Ge-on-Hf substitutional defect near the amorphous HfO2/amorphous SiO2 heterointerface, 0.1 Å deep in the a-HfO2 layer measured from interface 2, bonded to 7 O by hybrid DFT (HSE06) (remark: one site in one model; not converged with the cell's size; this method missed its lab check) → effective correlation energy U (charge 0) 3.59 eV
non-crystalline In-Ga oxide of metal composition In:Ga = 1:5, O atom (bonded to 2 In and 2 Ga; 3.32 Å from the defect) at an O vacancy holding one H (charge -1; as H on metal; the missing O was bonded to 1 In and 2 Ga; nearest metals Ga at 1.6 Å, In at 1.7 Å, Ga at 2.2 Å, Ga at 3.3 Å and In at 3.4 Å) by HSE06 on r²SCAN geometries (remark: such values missed their lab check; a learned potential made the glass; metals trap two of the electrons, and in HSE06 such forms are almost never as stable as charge +1; includes a lasting rearrangement of the glass) → quadrupole coupling C_Q of ¹⁷O 2.65 MHz
thermal (non-plasma) ALD of MoSi2 on Si-terminated tetragonal MoSi2(112) using Mo(N(CH3)2)4 and then SiH3N(CH3)2, doses: 10 Pa for 2 s then 100 Pa for 10 s, with 5 s purges by a mean-field microkinetic model on optB88-vdW//rev-vdW-DF2 (worse than guessing on published processes) (remark: this model missed its lab check; growth from the precursor alone may be false; the model has no sink for the precursor's carbon, so any that stays limits growth; saturation is unsure, as dense layers rebuild the surface; unlimited, CVD-like growth from an endless supply of gas, with solid Mo2C favoured) → net Mo growth per cycle (300 °C) 100 atoms/nm², net Si growth per cycle (300 °C) 210 atoms/nm², net Mo growth per cycle (400 °C) 5300 atoms/nm², net Si growth per cycle (400 °C) 11000 atoms/nm²
amorphous Ga-Zn oxide (Ga:Zn = 5:1), O atom (bonded to 3 Ga; to 2 Ga without the defect; 2.56 Å from the defect) at an O vacancy with one H 2.1 Å away (charge -1; as H on metal; the missing O was bonded to 3 Ga; the metals nearest to the vacant site are Ga at 1.5 Å, Ga at 1.6 Å, Ga at 2.1 Å, Ga at 3.2 Å and Zn at 3.3 Å) by LAK on r²SCAN geometries (remark: such values missed their lab check; a learned potential made the glass; metals trap two of the electrons) → quadrupole coupling C_Q of ¹⁷O 4.78 MHz
monoclinic ZrO2 in P21/c, F on O's site next to Hf on Zr's site, charge 0, spin 1/2, on the O site with 3 Zr at a mean 2.09 Å, about C1 symmetry, nucleus: F with 1 Hf at 2.12 Å and 2 Zr at 2.23 to 2.29 Å, part of the defect, 2.23 Å from the atom with the most spin by r²SCAN on HSE06 geometries (remark: in a test radical the isotropic part was over 25% off the all-electron value) → isotropic ¹⁹F hyperfine coupling a 33.2 MHz, axial ¹⁹F hyperfine coupling b (A∥ = a + 2b) 20.6 MHz
NbAl3 (niobium trialuminide) in No. 139, Na_Nb, chemical potentials bounded by the elemental phases or spontaneous vacancy formation, competing compounds not considered by DFT (r2SCAN) (remark: not checked against measurements) → solution energy (Nb-rich, Na from bulk Na) 3.38 eV, solution energy (Al-rich, Na from bulk Na) 1.45 eV
vacancy-compensated Y-doped HfO2 in the antipolar Pbca structure, 6.25% Y on cation sites, 1.56% V_O on O sites, lattice-matched to the polar phase's (001) plane under +3% biaxial strain, own minimum-energy orientation, cation disorder from a single Hf30Y2O63 SQS by DFT (r2SCAN) (remark: not checked against measurements) → shortest edge of the pseudocubic cell 4.924 Å, middle edge of the pseudocubic cell 5.197 Å, longest edge of the pseudocubic cell 5.419 Å
HCl-modified AlN(0001) (8.0 HCl adsorbed per nm², top Al initially 75% NH2-capped and 25% NH3-capped), removal of one surface atom as NH3(g), lateral cell area of 1.00 nm² by RPBE//r²SCAN+rVV10 (remark: not checked against measurements; an upper bound; the polar slab has an unscreened field) → removal energy (at the easiest site found, with any ligands taken from the surface) 1.21 eV
alpha-cristobalite SiO2 (101) surface carrying 4.9 × 10¹⁴ single silanols/cm², band of the O-H stretch of OH bonded to Hf (one mode per cell) at the reacting site before the step O-HfCl2(OH)* + H2O → O-HfCl(OH)2* + HCl (earlier: HfCl4 binds at O-H and loses Cl as HCl, then H2O replaces the grafted group's Cl with OH, releasing HCl), lateral cell size 1.6 nm² by rev-vdW-DF2 (remark: not checked against measurements) → infrared intensity (per cell, field normal to the surface) 22 km/mol
aqueous cleavage of the Ge-Ge bond of Ge(OH)-Ge at a corner of a ten-atom cage cut from germanium and capped with H, as on a (111) face (a cluster model of germanium) by F⁻, 3 extra explicit H2O, [etchant] = 1 M, direct route, no adduct by ωB97M-V/C-PCM//B3LYP-D4 (remark: this method missed its lab check; the change with temperature is unreliable; ωB97M-V's barriers for Ge and SiGe are far above those from measured etch rates) → log10 of the Eyring rate per bond in s⁻¹ (80 °C, 1 mol/L of etchant) -8.4
hydroxylated alpha-phase Al2O3 (0001) with 15.3 × 10¹⁴ bridging OH groups per cm², Ti atom (bonded to 4 O, and to O of the surface) of intact adsorbed Ti(OMe)4, areal coverage of 0.73 per square nanometer by r²SCAN ΔSCF on r²SCAN+rVV10 geometries (remark: not checked against measurements; less sure, as electrons probably drifted into a level that the hole pulls down; less sure for a transition metal in a compound) → core-level Ti 2p3/2 binding-energy shift (relative to Ti bonded to 4 O in gaseous Ti(OMe)4) -0.55 eV, final-state (screening) part of the Ti 2p3/2 shift (relative to Ti bonded to 4 O in gaseous Ti(OMe)4) -1.10 eV
amorphous In-Ga-Zn oxide (In:Ga:Zn = 3:1:1), In atom (with a share of the trapped electrons; neighbours O at 2.03, 2.10, 2.26 and 2.52 Å; nearest metal In at 2.85 Å; 1.89 Å from the defect) at an O vacancy (charge 0; the missing O was bonded to 4 In; nearest metals In at 1.8 Å, In at 1.9 Å, In at 2.3 Å, In at 2.8 Å and Zn at 3.8 Å) by HSE06 ΔSCF on r²SCAN geometries (remark: not checked against measurements; a learned potential made the glass; the structure isn't a minimum in HSE06; includes a lasting rearrangement of the glass) → core-level In 3d binding-energy shift (relative to its element's mean in the defect-free film) -0.21 eV
metathesis reaction WBr5 + Al(CH3)3 → W(CH3)Br4 + Al(CH3)2Br in the gas phase by PBE0-D3(BJ)//ωB97X-D3(BJ) (ωB97X-V for some structures) (remark: not checked against measurements; part of the path wasn't followed, so the barrier may be higher; strong spin-orbit coupling is left out) → transition-state enthalpy at 298 K (relative to the separated reactants, doublet path) -37.4 kJ/mol
clean InSb (110), reaction PH2C(CH3)3(g) → PHC(CH3)3* + H* (dissociative adsorption; PHC(CH3)3 goes to the In atom and H to the Sb atom) at two bonded surface atoms (bare In and bare Sb), 1.80 nm² slab cell by rev-vdW-DF2//r²SCAN+rVV10 (remark: not checked against measurements) → adsorption energy before reaction (negative if bound) -0.87 eV, reaction energy (from the separated reactants to the product) -0.20 eV
pre-reaction complex of the gas-phase protolysis In(CH3O)2Cl + CH3OH → In(CH3O)3 + HCl, singlet state by PBE0-D3(BJ)//ωB97X-D3(BJ) (remark: not checked against measurements) → enthalpy at 298 K relative to the separated reactants -77.7 kJ/mol
CH3CH2OH(ads) → CH3CHOH(ads) + H(ads) on the Pt(111) surface by rev-vdW-DF2 (remark: not checked against measurements) → reaction energy (each species adsorbed separately) -0.29 eV
diamond (carbon), Mo_i, in the lowest-energy configuration along its migration path by DFT-PBEsol (remark: the same calculation in r2SCAN missed its lab check) → relaxation volume (charge 0) 22.3 Å³
beta-trisilicon tetranitride in No. 176, Al_Si-Mg_Si, charge 0, spin 1/2, about C1 symmetry, nucleus: N with 2 Si at 1.65 to 1.66 Å and 1 Mg at 1.91 Å, 3.11 Å from the atom with the most spin by r²SCAN on HSE06 geometries (remark: in a test radical the isotropic part was over 25% off the all-electron value) → isotropic ¹⁴N hyperfine coupling a 3.79 MHz, axial ¹⁴N hyperfine coupling b (A∥ = a + 2b) 3.43 MHz
Mo (molybdenum) in No. 229, complex of substitutional W_Mo with off-centre F_Mo, 108-site supercell, pair separation 4.29 Å, lattice-site separation 5.23 Å, 1 common host neighbor, F coordinated by 5 Mo by RPBE on rescaled r²SCAN geometries (remark: the same calculation in r2SCAN missed its lab check on indium's pairs in Cu and Ag; may include binding to the vacancy beside F) → binding energy (positive if they attract) 0.001 eV
the reaction Ru(acac)3* → Ru(acac)2* + acac* on Al/Ru-terminated RuAl(110), acac: acetylacetonate by RPBE//rev-vdW-DF2 → activation barrier from the adsorbed reactant 0.23 eV, energy of the transition state relative to the gas-phase reactant 0.24 eV
monoclinic hafnium dioxide, Ba_Hf-Ta_Hf, total spin moment of 1 μB in the -2 charge state and 2 μB in the -3 charge state by hybrid DFT (HSE06) (remark: the spin is unsure; the pair isn't bound at some charges) → transition level above valence band (-2/-3) 5.65 eV, transition level below conduction band (-2/-3) 0.07 eV
Si(100)-(2×1), with one H on each dimer atom, band of the N-C stretch of CH3 bonded to N (one mode per cell) at the reacting site after the step Si-H* + Hf(NEtMe)4 → Si-NEtMe* + HfH(NEtMe)3, 1.2 nm² cell by rev-vdW-DF2 (remark: not checked against measurements; the product may have lower forms) → infrared intensity (per cell, field normal to the surface) 21 km/mol
wurtzite CdS, space group P6₃mc (No. 186), doped with Al at 1.39% of the Cd sites (2.8×10^20 cm^-3), r2SCAN+rVV10-optimized lattice of the undoped material, ordered uncharged dopants by DFT (r2SCAN) (remark: the same calculation in HSE06 missed its lab check) → change from spin-orbit coupling in the optical effective mass (undoped host with as many electrons in rigid bands) 0.0 %
non-crystalline Ga-Zn oxide of metal composition Ga:Zn = 1:2, O atom (neighbours Ga at 1.89 Å (which has 5 O), Ga at 1.93 Å (5 O), Zn at 1.95 Å (4 O), Zn at 2.38 Å (4 O); 3.98 Å from the defect) at an O vacancy holding two H (charge 0; as two H on metals; the missing O was bonded to 2 Ga and 1 Zn; nearest metals Zn at 1.7 Å, Ga at 2.3 Å, Ga at 2.3 Å, Zn at 3.4 Å and Ga at 3.4 Å) by LAK on r²SCAN geometries (remark: such values missed their lab check; a learned potential made the glass) → quadrupole coupling C_Q of ¹⁷O 3.55 MHz, field-gradient asymmetry η 0.48
SiH2Cl2(ads) → SiHCl2(ads) + H(ads) on Me-amd-precovered (3.2 nm⁻²) Co/Si-terminated CoSi(100), 1.56 nm² cell, Me-amd: N,N'-dimethylacetamidinate by optB88-vdW//rev-vdW-DF2 (remark: the same calculation in rev-vdW-DF2 missed its lab check on clean surfaces' barriers; the layer has a lower arrangement that the search missed; only an estimate, as no saddle converged; it binds differently on the clean surface; the clean surface's cell may differ in width) → energy of the transition state less that on the clean surface, both relative to the gas 0.80 eV
intermediate in the gas-phase ligand-exchange reaction VCl4 + AlH(CH3)2 → VHCl3 + Al(CH3)2Cl, doublet, old and new bonds both present by ωB97X-D3(BJ) → V-Cl distance (bond that the reaction breaks) 2.44 Å, V-Cl Mayer bond order (bond that the reaction breaks) 0.59, Al-H distance (bond that the reaction breaks) 1.77 Å, Al-H Mayer bond order (bond that the reaction breaks) 0.29, V-H distance (bond that the reaction forms) 1.67 Å, V-H Mayer bond order (bond that the reaction forms) 0.65
oxidation of the Ge–Si bond in the SiGe cluster model GeH2(OH)-SiH3 by H2SO5 in aqueous solution, extra explicit H2O: 3, etchant: 1 M and preassociated, oxidation: multistep by ωB97M-V/C-PCM//B3LYP-D4 (remark: this method missed its lab check; ωB97M-V's barriers for Ge and SiGe are far above those from measured etch rates) → Gibbs energy barrier at 25 °C (largest rise from the reactants or any minimum reached first) 82.5 kJ/mol, log10 of the Eyring rate per bond in s⁻¹ (25 °C, 1 mol/L of preassociated etchant) -1.7
atomically adsorbed iodine on the Si termination of tetragonal WSi2(112) after preadsorption of 14.5 Si atoms per nm², simulation cell of 1.24 nm² in the surface plane by RPBE//rev-vdW-DF2 (remark: the same calculation in rev-vdW-DF2 missed its lab check on clean surfaces; the search may have missed a lower arrangement of the layer) → adsorption energy (negative if bound) -2.23 eV, change in adsorption energy from the clean surface (positive if weaker) 0.12 eV
p(2×2) asymmetric-dimer reconstruction of clean Ge(100), N atom (bonded to 2 C and Hf) of intact adsorbed HfCp(NMe2)3, areal coverage of 0.78 per square nanometer by PBEsol ΔSCF on r²SCAN+rVV10 geometries (remark: not checked against measurements; partly dissociated, with a bond stretched by over 18%) → core-level N 1s binding-energy shift (relative to N bonded to 2 C and Hf in gaseous HfCp(NMe2)3, a mean over 3 such atoms) 0.03 eV
F-43m GaSb with [Se_Sb] = 1.1×10²¹ cm⁻³ (6.25% of Sb sites), neutral dopants in a periodic supercell, lattice constants fixed at the undoped r2SCAN+rVV10 values, without SOC by HSE06 on r²SCAN geometries (remark: this method missed its lab check; the sampled k-points may miss some valleys) → rise of the absorption edge (undoped host with as many electrons in jellium) 0.650 eV, optical effective mass (undoped host with as many electrons in jellium) 0.201 m_e, unscreened plasma energy (undoped host with as many electrons in jellium) 2.75 eV
the reaction CNH* → CN* + H* on Al-terminated D023-ZrAl3(110) by RPBE//rev-vdW-DF2 → activation barrier from the adsorbed reactant 0.87 eV
adsorbate-free monoclinic WO3(001) surface, ordered monolayer of the phosphonic acid C6H6F9O3P (R-PO(OH)2 → RPO3H* + H*, R = 1H,1H,2H,2H-perfluorohexyl, H* on a surface anion) by optB88-vdW on rev-vdW-DF2 geometries (remark: this kind of calculation missed its lab check; at one density or more, protons moved, so the layer isn't quite the equation's product) → packing density with the lowest energy per molecule (out of 1.84 and 3.69) 1.84 molecules/nm²